Computed values

According to r2SCAN+rVV10, C12H14Cl2I4N2Pb (P2_1/c, No. 14) has an effective mass of electrons in the layer plane of 0.35 mₑ, an electron effective mass m_n* (density of states) of 0.96 mₑ, a conduction band effective density of states N_c at 300 K of 2.4e+19 cm^-3, an energy separation to the next conduction band of 0.34 eV, an effective mass (holes) of 0.76 mₑ and an effective mass of holes within the layers of 0.51 mₑ.
At the r2SCAN+rVV10 level, IrAt3 (C2/m, No. 12) shows an effective mass of electrons in the layer plane of 0.98 mₑ, an electron effective mass m_n* (density of states) of 1.1 mₑ, a conduction band effective density of states N_c at 300 K of 3.1e+19 cm^-3, an energy separation to the next conduction band of 0.17 eV, an effective mass (holes) of 1.9 mₑ and an effective mass of holes within the layers of 1.9 mₑ.
According to r2SCAN+rVV10, Ag(BF4)2 (C2/m, No. 12) has an effective mass of electrons in the layer plane of 9.4 mₑ, an electron effective mass m_n* (density of states) of 8.0 mₑ, a conduction band effective density of states N_c at 300 K of 5.6e+20 cm^-3, an effective mass (holes) of 3.5 mₑ, an effective mass of holes within the layers of 2.6 mₑ and a hole DOS mass m_dh of 3.6 mₑ.
According to r2SCAN+rVV10, Ti3Sn5S12 (Pm, No. 6) has an effective mass of electrons in the layer plane of 0.91 mₑ, an electron effective mass m_n* (density of states) of 2.3 mₑ, a conduction band effective density of states N_c at 300 K of 9e+19 cm^-3, an energy separation to the next conduction band of 0.01 eV, an effective mass (holes) of 0.77 mₑ and an effective mass of holes within the layers of 1.1 mₑ.
According to r2SCAN+U+rVV10, MgMn5FeO12 (P1, No. 1) has an effective mass of electrons in the layer plane of 1.4 mₑ, an electron effective mass m_n* (density of states) of 1.6 mₑ, a conduction band effective density of states N_c at 300 K of 5.2e+19 cm^-3, a spacing of the two lowest conduction bands in the spin channel of the CBM of 0.12 eV, a separation between the spin-up and spin-down conduction band minima of 0.98 eV and an effective mass (holes) of 45 mₑ.
At the r2SCAN+rVV10 level, lithium guanidinate (CH4LiN3) (P2_1/c, No. 14) shows an effective mass of electrons in the layer plane of 0.74 mₑ, an electron effective mass m_n* (density of states) of 0.98 mₑ, a conduction band effective density of states N_c at 300 K of 2.4e+19 cm^-3, an energy separation to the next conduction band of 0.47 eV, an effective mass (holes) of 6.9 mₑ and an effective mass of holes within the layers of 7.3 mₑ.
At the r2SCAN+rVV10 level, BiNiIn2S6 (P2_1/m, No. 11) shows an effective mass of electrons in the layer plane of 0.77 mₑ, an electron effective mass m_n* (density of states) of 3.1 mₑ, a conduction band effective density of states N_c at 300 K of 1.4e+20 cm^-3, a spacing of the two lowest conduction bands in the spin channel of the CBM of 0.01 eV, an effective mass (holes) of 1.8 mₑ and an effective mass of holes within the layers of 1.4 mₑ.
According to r2SCAN+rVV10, AgRuCl4 (P-1) has an effective mass of electrons in the layer plane of 2.8 mₑ, an electron effective mass m_n* (density of states) of 4.6 mₑ, a conduction band effective density of states N_c at 300 K of 2.5e+20 cm^-3, a spacing of the two lowest conduction bands in the spin channel of the CBM of 1.16 eV, an effective mass (holes) of 3.0 mₑ and an effective mass of holes within the layers of 2.0 mₑ.
According to r2SCAN+rVV10, AuSbSe (Pca2_1, No. 29) has an effective mass of electrons in the layer plane of 0.25 mₑ, an electron effective mass m_n* (density of states) of 0.43 mₑ, a conduction band effective density of states N_c at 300 K of 7.1e+18 cm^-3, an energy separation to the next conduction band of 0.42 eV, an effective mass (holes) of 0.55 mₑ and an effective mass of holes within the layers of 0.78 mₑ.
At the r2SCAN+rVV10 level, C6H2CdN2O4 (P21/c) shows an effective mass of electrons in the layer plane of 5.2 mₑ, an electron effective mass m_n* (density of states) of 7.8 mₑ, a conduction band effective density of states N_c at 300 K of 5.5e+20 cm^-3, an energy separation to the next conduction band of 0.00 eV, an effective mass (holes) of 11 mₑ and an effective mass of holes within the layers of 10 mₑ.
According to r2SCAN+rVV10, Sb4O5Cl2 (P2_1/c, No. 14) has an effective mass of electrons in the layer plane of 1.4 mₑ, an electron effective mass m_n* (density of states) of 2.3 mₑ, a conduction band effective density of states N_c at 300 K of 8.8e+19 cm^-3, an energy separation to the next conduction band of 0.00 eV, an effective mass (holes) of 0.61 mₑ and an effective mass of holes within the layers of 0.68 mₑ.
According to r2SCAN+rVV10, UBr2F2 (C2/m, No. 12) has an effective mass of electrons in the layer plane of 15 mₑ, an electron effective mass m_n* (density of states) of 6.5 mₑ, a conduction band effective density of states N_c at 300 K of 4.2e+20 cm^-3, a spacing of the two lowest conduction bands in the spin channel of the CBM of 0.07 eV, a separation between the spin-up and spin-down conduction band minima of 0.88 eV and an effective mass (holes) of 28 mₑ.
According to r2SCAN+rVV10, NaZrBr4 (P2/m) has an effective mass of electrons in the layer plane of 2.1 mₑ, an electron effective mass m_n* (density of states) of 4.2 mₑ, a conduction band effective density of states N_c at 300 K of 2.1e+20 cm^-3, a spacing of the two lowest conduction bands in the spin channel of the CBM of 0.03 eV, an effective mass (holes) of 1.3 mₑ and an effective mass of holes within the layers of 0.86 mₑ.
At the r2SCAN+rVV10 level, Mn2IrS6 (P-1, No. 2) shows an effective mass of electrons in the layer plane of 1.3 mₑ, an electron effective mass m_n* (density of states) of 3.0 mₑ, a conduction band effective density of states N_c at 300 K of 1.3e+20 cm^-3, a spacing of the two lowest conduction bands in the spin channel of the CBM of 0.17 eV, an effective mass (holes) of 0.53 mₑ and an effective mass of holes within the layers of 0.35 mₑ.
According to r2SCAN+U+rVV10, NH4MnPO4·H2O (Pnma, No. 62) has an effective mass of electrons in the layer plane of 0.48 mₑ, an electron effective mass m_n* (density of states) of 0.48 mₑ, a conduction band effective density of states N_c at 300 K of 8.3e+18 cm^-3, a spacing of the two lowest conduction bands in the spin channel of the CBM of 0.41 eV, an effective mass (holes) of 8.5 mₑ and an effective mass of holes within the layers of 5.7 mₑ.
According to r2SCAN+rVV10, antimony oxysulfide (Sb2OS2) (Cmc2_1, No. 36) has an effective mass of electrons in the layer plane of 0.43 mₑ, an electron effective mass m_n* (density of states) of 0.33 mₑ, a conduction band effective density of states N_c at 300 K of 4.8e+18 cm^-3, an energy separation to the next conduction band of 0.74 eV, an effective mass (holes) of 0.44 mₑ and an effective mass of holes within the layers of 0.62 mₑ.